Relaxed structures from a DFT study of a C vacancy near the interface of SiO2 on the polar faces of 4H-SiC (model 3)

They can include metastable forms and reference structures, such as a clean host or a free molecule. Learned potentials proposed many of the starting structures, and made any amorphous part.

A periodic cell (C90H8O62Si119, charge -3, net moment 1 μB), relaxed in r2SCAN:
279
Lattice="11.0972 0 0 -0.4268 11.089 0 -0.2774 0.1456 26.3739" pbc="T T T"
C 4.121 4.5 0.611
C 3.285 7.488 0.576
C 0.055 0.051 0.698
C 5.004 1.525 0.7
C 1.955 2.192 0.739
C 10.118 3.028 0.694
C 7.12 3.731 0.699
C 1.149 5.223 0.743
C 5.51 9.652 0.685
C 9.278 5.981 0.796
C 6.311 6.709 0.769
C 0.327 8.173 0.793
C 8.494 9.039 0.817
C 2.417 10.409 0.841
Si 9.604 1.208 1.073
Si 3.717 2.745 1.226
Si 6.798 1.855 1.325
Si 0.701 3.485 1.315
Si 8.829 4.229 1.306
Si 5.861 4.963 1.306
Si 2.863 5.745 1.252
Si 8.018 7.25 1.335
Si 5.031 7.963 1.297
Si 4.194 10.884 1.267
Si -0.117 6.458 1.36
Si 2.027 8.66 1.357
Si 10.22 9.473 1.383
Si 7.177 10.412 1.354
Si 1.603 0.551 1.592
C 9.715 1.282 3.185
C 6.705 2.025 3.243
C 3.715 2.765 3.163
C 0.738 3.5 3.217
C 8.845 4.236 3.211
C 5.853 4.983 3.199
C 2.879 5.734 3.172
C -0.105 6.462 3.248
C 8.011 7.223 3.228
C 5.007 7.944 3.199
C 4.166 10.891 3.198
C 2.037 8.667 3.253
C 10.172 9.437 3.273
C 7.16 10.162 3.267
C 1.605 0.548 3.391
Si 8.432 2.495 3.816
Si 5.434 3.252 3.814
Si 2.448 4 3.811
Si 10.553 4.733 3.844
Si 7.574 5.478 3.824
Si 4.581 6.22 3.821
Si 6.724 8.449 3.836
Si 3.742 9.175 3.848
Si 8.867 10.674 3.849
Si 6.304 0.301 3.851
Si 3.337 1.049 3.867
Si 0.28 1.79 3.872
Si 1.604 6.946 3.858
Si 9.719 7.708 3.863
Si 0.761 9.894 3.923
C 8.432 2.516 5.737
C 5.431 3.265 5.728
C 2.455 4.004 5.728
C 10.566 4.74 5.75
C 7.573 5.477 5.732
C 4.581 6.219 5.728
C 6.716 8.424 5.746
C 6.292 0.296 5.755
C 3.325 1.049 5.765
C 0.321 1.791 5.776
C 1.606 6.952 5.76
C 9.716 7.699 5.764
C 3.736 9.175 5.754
C 0.761 9.905 5.806
C 8.868 10.651 5.763
Si 6.718 2.028 6.344
Si 5.861 4.986 6.346
Si 1.607 0.56 6.389
Si 9.711 1.289 6.37
Si 3.735 2.779 6.363
Si 0.751 3.513 6.375
Si 8.857 4.241 6.351
Si 2.883 5.722 6.369
Si -0.102 6.466 6.379
Si 8.002 7.201 6.363
Si 5.013 7.937 6.366
Si 2.037 8.673 6.398
Si 10.141 9.422 6.396
Si 7.153 10.151 6.358
Si 4.167 10.897 6.377
C 6.716 2.026 8.236
C 8.867 4.251 8.24
C 5.861 4.989 8.24
C 1.603 0.556 8.292
C 9.715 1.286 8.257
C 3.728 2.777 8.254
C 0.755 3.516 8.275
C 2.881 5.724 8.269
C -0.094 6.475 8.278
C 8.012 7.204 8.254
C 5.006 7.933 8.261
C 2.032 8.675 8.295
C 10.148 9.422 8.291
C 7.153 10.144 8.25
C 4.156 10.892 8.265
Si 7.154 3.76 8.846
Si 10.986 0.061 8.921
Si 8.006 0.786 8.854
Si 4.999 1.539 8.868
Si 2.035 2.285 8.916
Si 10.138 3.01 8.883
Si 4.156 4.492 8.896
Si 1.177 5.24 8.913
Si 9.295 5.977 8.889
Si 6.305 6.711 8.875
Si 3.304 7.44 8.92
Si 0.325 8.197 8.939
Si 8.443 8.924 8.905
Si 5.443 9.659 8.878
Si 2.452 10.403 8.912
C 8 0.775 10.725
C 7.16 3.761 10.714
C -0.115 0.069 10.833
C 4.987 1.534 10.752
C 2.039 2.29 10.827
C 10.137 3.004 10.77
C 4.152 4.494 10.798
C 1.173 5.243 10.816
C 9.312 5.981 10.776
C 6.314 6.713 10.754
C 3.294 7.434 10.835
C 8.457 8.921 10.801
C 5.439 9.65 10.765
C 2.447 10.404 10.811
C 0.331 8.21 10.866
Si 6.718 2.025 11.278
Si 1.6 0.561 11.437
Si 9.663 1.296 11.426
Si 0.732 3.518 11.418
Si 8.864 4.255 11.367
Si 5.886 4.986 11.359
Si 8.024 7.181 11.432
Si 5.023 7.917 11.392
Si 7.157 10.144 11.371
Si 4.166 10.889 11.384
Si 3.756 2.78 11.472
Si 2.87 5.701 11.48
Si -0.096 6.478 11.469
Si 2.043 8.694 11.493
Si 10.142 9.442 11.505
C 6.709 1.991 13.076
C 8.89 4.257 13.198
C 5.867 4.979 13.18
C 7.137 10.123 13.243
C 1.602 0.588 13.325
C 9.614 1.296 13.342
C 0.708 3.521 13.3
C 8.036 7.168 13.293
C 5.026 7.885 13.267
C 4.18 10.878 13.268
C 3.782 2.775 13.441
C 2.859 5.679 13.44
C -0.07 6.491 13.39
C 2.076 8.719 13.44
C 10.157 9.468 13.477
Si 6.316 0.333 13.749
Si 0.23 1.797 13.837
Si 6.755 8.359 13.812
Si 3.356 1.026 13.906
Si 8.258 2.638 13.9
Si 5.657 3.276 13.929
Si 10.507 4.762 13.901
Si 4.636 6.136 13.866
Si 2.39 3.911 14.037
Si 1.64 6.989 14.041
Si 9.687 7.689 13.99
Si 3.855 9.158 13.964
Si 8.775 10.668 13.98
Si 7.538 5.285 14.067
Si 0.8 9.994 14.064
C 7.117 3.556 15.158
O 6.396 0.486 15.375
O 6.712 8.285 15.446
O 3.42 0.848 15.536
O 0.091 1.866 15.458
O 10.298 4.833 15.55
O 4.792 5.96 15.49
H 9.659 7.647 15.476
O 4.216 9.132 15.607
O 8.45 10.692 15.623
O 2.06 3.632 15.685
O 1.763 7.165 15.693
O 1.016 10.239 15.721
H 7.145 3.621 16.237
Si 7.09 11.099 16.428
Si 1.018 2.644 16.519
Si 5.562 8.747 16.479
Si 2.404 0.167 16.587
Si 10.553 4.881 17.133
Si 4.729 6.052 17.08
Si 1.886 6.754 17.249
O 1.705 1.439 17.34
O 6.309 9.944 17.288
O 7.86 1.215 17.43
O 0.023 3.416 17.541
O 5.249 7.534 17.508
O 0.634 5.852 17.584
O 3.205 5.89 17.552
O 5.536 4.857 17.791
O 2.746 10.547 17.81
O 9.361 5.496 18.053
O 1.848 7.885 18.409
Si 7.605 1.655 18.938
O 7.079 3.184 19.03
Si 5.766 4.112 19.203
O 10.546 7.672 19.441
Si 2.621 10.549 19.423
Si 9.669 6.288 19.464
O 4.506 3.191 19.641
O 6.513 0.693 19.672
O 9.023 1.531 19.708
Si 0.953 8.238 19.727
O 1.198 9.851 19.846
O 3.871 9.63 19.909
O 8.218 6.703 20.019
O 3.113 0.954 20.065
O 6.02 5.245 20.324
O 10.461 5.213 20.393
O 5.931 7.903 20.474
Si 3.888 2.197 20.776
Si 6.807 6.58 20.785
Si 4.825 8.95 21.027
O 1.417 7.636 21.167
Si 6.318 0.618 21.299
Si 9.137 1.601 21.319
O 5.07 1.566 21.687
O 9.559 3.09 21.718
O 5.616 10.176 21.745
O 2.942 3.059 21.754
Si 10.38 4.46 21.824
O 10.2 0.529 21.874
O 7.668 1.237 21.917
O 3.877 8.118 22.018
O 2.842 5.7 22.074
Si 2.53 7.279 22.301
O 7.106 6.416 22.362
O 0.727 4.184 22.459
Si 2.329 4.269 22.638
O 9.559 5.42 22.798
O 8.838 9.594 23.239
Si 9.59 11.028 23.38
Si 8.216 5.984 23.456
O 2.093 7.611 23.85
O -0.035 11.018 24.055
O 2.719 4.208 24.211
O 9.11 0.892 24.262
O 8.726 7.269 24.262
Si 8.129 8.743 24.426
O 7.641 4.981 24.537
O 6.525 8.627 24.54
O 5.259 4.017 24.632
O 7.285 2.433 24.684
O 4.128 6.384 24.749
O 4.064 9.104 24.665
O 6.125 11.129 24.734
Si 3.947 4.803 25.13
Si 3.252 7.743 25.057
Si 6.757 3.819 25.24
Si 5.477 9.722 25.225
Si 7.842 1.022 25.339
Si 0.853 0.378 25.543
O 1.393 1.959 25.682
O 8.64 9.41 25.789
O 1.784 10.537 25.773
H 4.77 1.64 25.976
H 9.877 3.263 25.972
H 0.816 5.369 26.018
H 6.06 6.853 26.048
H 9.041 6.139 26.081
H 0.049 8.329 26.07

A periodic cell (C90H8O62Si119, charge -2), relaxed in r2SCAN:
279
Lattice="11.0972 0 0 -0.4268 11.089 0 -0.2774 0.1456 26.3739" pbc="T T T"
C 7.193 3.729 0.573
C 4.137 4.491 0.589
C 3.23 7.488 0.6
C 5.074 1.485 0.656
C 10.188 3.084 0.748
C 5.426 9.599 0.662
C 11.081 0.118 0.795
C 1.987 2.204 0.77
C 1.162 5.25 0.76
C 9.284 6.024 0.794
C 6.303 6.698 0.753
C 0.289 8.213 0.81
C 8.438 9.095 0.842
C 2.367 10.422 0.859
Si 7.122 1.576 1.023
Si 3.788 2.717 1.211
Si 5.909 4.915 1.248
Si 0.758 3.519 1.348
Si 8.839 4.257 1.271
Si 2.875 5.737 1.258
Si 8.001 7.262 1.344
Si 4.991 7.922 1.281
Si 4.168 10.892 1.258
Si 9.672 1.373 1.35
Si -0.116 6.482 1.366
Si 1.995 8.674 1.383
Si 10.18 9.507 1.415
Si 7.03 10.3 1.417
Si 1.596 0.574 1.639
C 6.787 1.969 3.182
C 3.754 2.747 3.156
C 0.771 3.5 3.248
C 8.866 4.229 3.2
C 5.886 4.952 3.165
C 2.9 5.721 3.178
C 8.019 7.21 3.238
C 5.013 7.923 3.196
C 4.18 10.877 3.197
C 9.766 1.289 3.287
C -0.092 6.461 3.258
C 2.039 8.664 3.273
C 10.174 9.433 3.301
C 7.162 10.122 3.304
C 1.628 0.546 3.432
Si 6.325 0.3 3.837
Si 8.439 2.496 3.83
Si 5.503 3.2 3.753
Si 2.49 3.987 3.816
Si 10.571 4.729 3.846
Si 7.592 5.457 3.812
Si 4.609 6.189 3.805
Si 3.755 9.162 3.848
Si 3.369 1.039 3.873
Si 0.329 1.795 3.93
Si 1.621 6.936 3.863
Si 9.727 7.698 3.873
Si 6.728 8.416 3.857
Si 0.769 9.889 3.945
Si 8.873 10.658 3.883
C 5.465 3.241 5.704
C 2.483 3.991 5.736
C 7.593 5.464 5.732
C 4.604 6.2 5.723
C 6.31 0.28 5.761
C 3.347 1.035 5.777
C 0.347 1.785 5.818
C 8.455 2.511 5.757
C 10.586 4.732 5.759
C 1.625 6.941 5.768
C 9.729 7.689 5.778
C 6.728 8.406 5.765
C 3.752 9.161 5.762
C 0.771 9.896 5.83
C 8.878 10.641 5.789
Si 6.74 2.012 6.338
Si 5.882 4.964 6.329
Si 1.631 0.548 6.406
Si 9.728 1.283 6.383
Si 3.769 2.765 6.353
Si 0.778 3.51 6.383
Si 8.877 4.233 6.354
Si 2.906 5.709 6.363
Si -0.085 6.456 6.381
Si 8.017 7.185 6.365
Si 5.025 7.919 6.366
Si 2.054 8.662 6.403
Si 10.151 9.41 6.412
Si 7.162 10.137 6.369
Si 4.189 10.884 6.38
C 6.734 2.01 8.242
C 5.878 4.974 8.238
C 1.621 0.544 8.312
C 9.731 1.272 8.274
C 3.751 2.763 8.254
C 0.777 3.51 8.286
C 8.886 4.243 8.251
C 2.898 5.716 8.271
C -0.076 6.468 8.287
C 8.028 7.192 8.263
C 5.02 7.921 8.271
C 2.048 8.666 8.307
C 10.158 9.411 8.316
C 7.169 10.129 8.273
C 4.174 10.88 8.277
Si 7.169 3.743 8.835
Si -0.095 0.05 8.932
Si 8.02 0.774 8.864
Si 5.019 1.527 8.871
Si 2.057 2.276 8.916
Si 10.16 2.997 8.877
Si 4.169 4.48 8.883
Si 1.195 5.233 8.912
Si 9.313 5.971 8.884
Si 6.321 6.7 8.867
Si 3.319 7.429 8.922
Si 0.342 8.188 8.945
Si 8.454 8.906 8.922
Si 5.457 9.647 8.887
Si 2.472 10.393 8.921
C 8.013 0.762 10.748
C 7.172 3.748 10.71
C 5.005 1.528 10.767
C 2.057 2.282 10.836
C 10.16 2.987 10.766
C 4.157 4.483 10.789
C 1.188 5.237 10.822
C 9.33 5.977 10.779
C 6.328 6.707 10.757
C 3.309 7.426 10.843
C 8.465 8.898 10.848
C 5.453 9.642 10.782
C 2.466 10.399 10.825
C 0.347 8.204 10.877
C -0.529 11.147 10.854
Si 6.732 2.015 11.289
Si 8.89 4.24 11.315
Si 5.885 4.978 11.313
Si 1.618 0.553 11.444
Si 9.677 1.286 11.43
Si 0.751 3.51 11.415
Si 8.034 7.152 11.441
Si 5.034 7.912 11.396
Si 7.164 10.132 11.395
Si 4.183 10.885 11.397
Si 3.772 2.773 11.468
Si 2.883 5.696 11.477
Si -0.075 6.473 11.468
Si 2.06 8.691 11.497
Si 10.159 9.431 11.52
C 6.726 1.996 13.106
C 8.915 4.252 13.142
C 5.866 4.986 13.136
C 1.617 0.588 13.333
C 0.72 3.517 13.302
C 5.038 7.881 13.277
C 7.15 10.109 13.278
C 4.202 10.883 13.289
C 9.623 1.297 13.364
C 2.874 5.676 13.448
C -0.052 6.485 13.395
C 8.038 7.108 13.377
C 2.091 8.721 13.442
C 3.802 2.781 13.461
C 10.164 9.458 13.493
Si 6.334 0.334 13.786
Si 0.249 1.794 13.848
Si 3.371 1.024 13.925
Si 8.294 2.652 13.869
Si 5.658 3.299 13.901
Si 10.523 4.757 13.891
Si 7.547 5.264 13.892
Si 4.641 6.139 13.871
Si 6.75 8.351 13.855
Si 2.398 3.915 14.05
Si 1.659 6.995 14.045
Si 9.726 7.681 14.026
Si 3.865 9.161 13.972
Si 8.788 10.66 14.011
Si 0.815 9.992 14.074
C 7.175 3.728 15.122
O 6.457 0.558 15.407
O 0.098 1.866 15.464
O 10.221 4.82 15.524
O 4.853 5.945 15.487
H 9.713 7.646 15.511
O 6.713 8.249 15.485
O 3.43 0.848 15.552
O 4.234 9.145 15.61
O 2.056 3.64 15.69
O 1.774 7.197 15.686
O 1.017 10.245 15.725
O 8.467 10.68 15.651
H 7.18 3.722 16.208
Si 1.017 2.65 16.53
Si 5.556 8.745 16.505
Si 7.12 11.105 16.472
Si 2.404 0.17 16.599
Si 10.513 4.879 17.11
Si 4.709 6.048 17.083
Si 1.86 6.759 17.242
O 1.708 1.448 17.346
O 6.307 9.948 17.293
O 7.925 1.19 17.496
O 0.002 3.425 17.524
O 0.592 5.864 17.512
O 3.176 5.879 17.507
O 5.213 7.533 17.52
O 5.506 4.856 17.798
O 2.729 10.529 17.812
O 9.312 5.496 18.008
O 1.814 7.858 18.423
Si 7.594 1.663 18.989
O 7.026 3.176 19.006
Si 5.714 4.097 19.211
Si 9.608 6.277 19.433
O 10.483 7.662 19.398
Si 2.555 10.541 19.425
O 4.452 3.169 19.618
O 6.5 0.683 19.688
Si 0.883 8.233 19.715
O 8.977 1.628 19.829
O 1.118 9.848 19.803
O 3.794 9.623 19.934
O 3.016 0.956 20.036
O 8.147 6.681 19.972
O 5.964 5.219 20.342
O 10.425 5.186 20.326
O 5.84 7.867 20.488
Si 3.802 2.189 20.752
Si 6.752 6.563 20.782
Si 4.745 8.927 21.049
O 1.322 7.657 21.166
Si 6.233 0.601 21.307
Si 8.986 1.774 21.443
O 4.958 1.52 21.661
O 2.874 3.078 21.718
O 5.564 10.151 21.737
O 9.304 3.304 21.816
Si 10.329 4.551 21.818
O 7.533 1.278 21.972
O 3.779 8.117 22.042
O 10.048 0.803 22.14
O 2.711 5.716 22.091
O 7.106 6.421 22.346
Si 2.414 7.296 22.321
O 0.648 4.127 22.448
Si 2.256 4.26 22.637
O 9.674 5.707 22.711
O 8.631 9.745 23.277
Si 8.274 6.07 23.411
Si 9.342 11.176 23.572
O 1.933 7.643 23.855
O 2.717 4.176 24.192
O -0.268 11.104 24.195
O 6.965 2.547 24.31
O 8.629 7.369 24.27
O 7.862 4.93 24.43
Si 7.988 8.817 24.444
O 5.314 4.356 24.545
O 6.387 8.667 24.53
O 8.82 0.891 24.584
O 5.779 11.14 24.557
O 3.963 6.448 24.739
O 3.877 9.136 24.664
Si 7.281 1.19 25.142
Si 6.773 3.931 25.11
Si 3.91 4.864 25.107
Si 3.087 7.774 25.072
Si 5.297 9.72 25.188
Si 0.755 0.437 25.624
O 1.352 1.993 25.725
O 8.514 9.468 25.81
O 1.667 10.559 25.804
H 4.68 1.594 25.935
H 9.928 3.172 26.026
H 0.823 5.366 26.035
H 6.06 6.865 26.031
H 9.044 6.183 26.078
H 0.016 8.369 26.086

A periodic cell (C90H8O62Si119, charge -2), relaxed in r2SCAN:
279
Lattice="11.0972 0 0 -0.4268 11.089 0 -0.2774 0.1456 26.3739" pbc="T T T"
C 4.108 4.497 0.619
C 3.325 7.492 0.589
C 5.068 1.534 0.711
C 1.951 2.155 0.731
C 10.026 2.917 0.691
C 7.088 3.817 0.687
C 1.133 5.165 0.744
C 5.628 9.707 0.715
C -0.392 11.078 0.668
C 9.304 5.923 0.797
C 6.318 6.724 0.783
C 0.376 8.125 0.807
C 8.576 8.876 0.841
C 2.454 10.403 0.832
Si 9.226 1.077 0.936
Si 3.716 2.731 1.224
Si 6.833 2.039 1.332
Si 0.646 3.407 1.301
Si 8.827 4.198 1.304
Si 5.831 4.999 1.313
Si 2.85 5.728 1.255
Si 8.048 7.165 1.348
Si 5.071 7.988 1.313
Si 4.24 10.896 1.277
Si -0.102 6.42 1.364
Si 2.06 8.653 1.362
Si 10.27 9.427 1.386
Si 7.38 10.227 1.427
Si 1.569 0.515 1.577
C 9.671 1.25 3.238
C 3.706 2.751 3.163
C 0.717 3.467 3.212
C 8.834 4.213 3.217
C 5.842 4.975 3.209
C 2.87 5.72 3.176
C 8.016 7.194 3.243
C 5.013 7.938 3.213
C 4.172 10.881 3.205
C 6.697 2.029 3.255
C -0.105 6.438 3.256
C 2.045 8.654 3.263
C 10.179 9.413 3.288
C 7.178 10.131 3.303
C 1.594 0.527 3.386
Si 6.309 0.292 3.846
Si 8.429 2.474 3.837
Si 5.418 3.243 3.822
Si 2.428 3.979 3.8
Si 10.544 4.707 3.842
Si 7.569 5.454 3.834
Si 4.572 6.21 3.824
Si 3.324 1.034 3.859
Si 0.248 1.757 3.859
Si 1.601 6.934 3.859
Si 9.724 7.687 3.869
Si 6.729 8.419 3.857
Si 3.744 9.166 3.855
Si 0.761 9.877 3.929
Si 8.882 10.656 3.884
C 5.42 3.253 5.739
C 2.444 3.99 5.726
C 7.566 5.462 5.745
C 4.572 6.209 5.735
C 6.295 0.282 5.758
C 3.317 1.035 5.766
C 0.311 1.773 5.779
C 8.42 2.507 5.763
C 10.558 4.724 5.755
C 1.601 6.941 5.766
C 9.713 7.681 5.777
C 6.714 8.406 5.765
C 3.734 9.164 5.764
C 0.756 9.889 5.819
C 8.867 10.624 5.796
Si 6.711 2.017 6.348
Si 5.852 4.974 6.347
Si 1.598 0.546 6.388
Si 9.703 1.273 6.372
Si 3.724 2.764 6.359
Si 0.743 3.494 6.368
Si 8.851 4.228 6.357
Si 2.873 5.707 6.364
Si -0.106 6.449 6.379
Si 8.001 7.185 6.368
Si 5.006 7.925 6.37
Si 2.033 8.66 6.401
Si 10.138 9.402 6.411
Si 7.153 10.134 6.37
Si 4.164 10.887 6.375
C 6.708 2.011 8.247
C 5.853 4.979 8.248
C 1.594 0.544 8.301
C 9.707 1.272 8.269
C 3.718 2.763 8.257
C 0.75 3.503 8.278
C 8.863 4.242 8.254
C 2.872 5.713 8.271
C -0.099 6.464 8.287
C 8.007 7.192 8.265
C 5 7.923 8.271
C 2.026 8.664 8.305
C 10.14 9.406 8.316
C 7.147 10.13 8.273
C 4.15 10.883 8.272
Si 7.147 3.745 8.838
Si 10.979 0.049 8.928
Si 7.999 0.775 8.862
Si 4.991 1.529 8.87
Si 2.027 2.273 8.915
Si 10.136 2.994 8.875
Si 4.142 4.48 8.884
Si 1.17 5.227 8.91
Si 9.292 5.969 8.886
Si 6.3 6.704 8.871
Si 3.296 7.428 8.92
Si 0.321 8.185 8.946
Si 8.436 8.906 8.921
Si 5.434 9.65 8.884
Si 2.445 10.394 8.912
C 7.992 0.765 10.744
C 7.152 3.75 10.711
C 4.981 1.529 10.764
C 2.031 2.282 10.837
C 10.138 2.988 10.767
C 4.135 4.484 10.789
C 1.165 5.236 10.823
C 9.309 5.978 10.782
C 6.308 6.71 10.759
C 3.287 7.427 10.842
C 8.446 8.899 10.846
C 5.43 9.645 10.777
C 2.439 10.399 10.818
C 0.326 8.203 10.879
C 10.545 11.147 10.852
Si 6.71 2.017 11.284
Si 8.871 4.242 11.32
Si 5.864 4.98 11.31
Si 1.593 0.554 11.444
Si 9.656 1.288 11.429
Si 0.728 3.511 11.418
Si 8.014 7.154 11.442
Si 5.012 7.915 11.394
Si 7.144 10.133 11.386
Si 4.154 10.885 11.387
Si 3.748 2.775 11.466
Si 2.861 5.697 11.476
Si -0.096 6.473 11.472
Si 2.038 8.692 11.497
Si 10.139 9.433 11.521
C 6.705 1.997 13.1
C 5.846 4.986 13.132
C 8.898 4.256 13.151
C 1.593 0.591 13.336
C 0.698 3.521 13.307
C 5.018 7.884 13.275
C 7.128 10.111 13.265
C 4.17 10.881 13.274
C 9.602 1.302 13.363
C 2.857 5.678 13.447
C -0.07 6.49 13.402
C 8.017 7.111 13.379
C 2.069 8.723 13.443
C 3.781 2.784 13.454
C 10.143 9.464 13.499
Si 6.302 0.329 13.758
Si 3.349 1.029 13.918
Si 0.227 1.799 13.854
Si 8.272 2.653 13.868
Si 5.636 3.3 13.895
Si 10.506 4.764 13.905
Si 7.525 5.266 13.892
Si 4.625 6.142 13.866
Si 6.73 8.356 13.85
Si 2.38 3.918 14.049
Si 1.645 6.997 14.049
Si 9.705 7.685 14.03
Si 3.843 9.162 13.971
Si 8.762 10.667 14.006
Si 0.798 9.996 14.083
C 7.15 3.727 15.118
O 6.382 0.525 15.376
O 3.414 0.866 15.545
O 0.075 1.879 15.47
O 10.218 4.848 15.546
O 4.853 5.95 15.48
H 9.69 7.651 15.514
O 6.696 8.269 15.48
O 4.21 9.143 15.61
O 8.424 10.701 15.642
O 2.042 3.645 15.69
O 1.783 7.196 15.691
O 1.019 10.25 15.735
H 7.157 3.716 16.203
Si 7.061 11.121 16.439
Si 1.002 2.659 16.533
Si 5.538 8.755 16.503
Si 2.403 0.185 16.604
Si 10.53 4.909 17.131
Si 4.728 6.045 17.076
Si 1.893 6.768 17.248
O 1.693 1.457 17.349
O 6.283 9.963 17.293
O 7.799 1.28 17.389
O 0.003 3.446 17.535
O 0.62 5.882 17.537
O 3.197 5.865 17.507
O 5.215 7.535 17.515
O 5.547 4.856 17.777
O 2.761 10.583 17.821
O 9.357 5.536 18.062
O 1.882 7.88 18.422
Si 7.591 1.682 18.92
O 7.1 3.221 19.052
Si 5.78 4.146 19.213
O 10.575 7.709 19.428
Si 2.629 10.599 19.437
Si 9.663 6.35 19.468
O 6.483 0.733 19.642
O 9.03 1.474 19.621
O 4.514 3.24 19.657
Si 0.981 8.265 19.734
O 1.21 9.88 19.833
O 3.877 9.686 19.923
O 8.211 6.802 19.978
O 3.117 1.005 20.076
O 6.031 5.313 20.292
O 10.418 5.295 20.436
O 5.928 7.974 20.437
Si 3.89 2.248 20.795
Si 6.806 6.657 20.752
Si 4.839 9.011 21.034
Si 9.201 1.546 21.229
O 1.448 7.68 21.179
Si 6.331 0.671 21.276
O 9.741 3.002 21.572
O 5.091 1.622 21.689
O 5.635 10.236 21.748
O 10.233 0.432 21.764
O 7.71 1.28 21.842
O 2.933 3.107 21.766
Si 10.367 4.447 21.815
O 3.909 8.171 22.032
O 2.881 5.747 22.085
O 7.101 6.498 22.325
Si 2.565 7.324 22.314
O 0.724 4.303 22.468
Si 2.325 4.329 22.646
O 9.392 5.201 22.825
O 8.878 9.61 23.255
Si 9.652 11.029 23.308
Si 8.157 5.998 23.441
O 2.148 7.663 23.866
O 0.001 11.018 24.023
O 9.166 0.987 24.079
O 2.677 4.258 24.225
O 8.804 7.265 24.177
Si 8.193 8.726 24.421
O 6.584 8.665 24.517
O 7.344 2.568 24.589
O 5.19 3.951 24.646
O 7.443 5.163 24.579
O 4.146 9.132 24.722
O 4.158 6.389 24.763
O 6.238 11.189 24.805
Si 3.922 4.812 25.141
Si 3.307 7.769 25.074
Si 7.943 1.155 25.172
Si 6.708 3.881 25.228
Si 5.572 9.758 25.247
Si 0.859 0.33 25.541
O 1.403 1.916 25.677
O 8.675 9.335 25.816
O 1.816 10.509 25.764
H 4.816 1.642 25.987
H 9.814 3.206 25.972
H 0.8 5.334 26.019
H 9.055 6.096 26.081
H 6.069 6.856 26.063
H 0.091 8.294 26.084
